Calculated properties

r²SCAN run on VCr2C2 in Cmcm finished: size of the spin polarisation at Fermi level = 0.0 %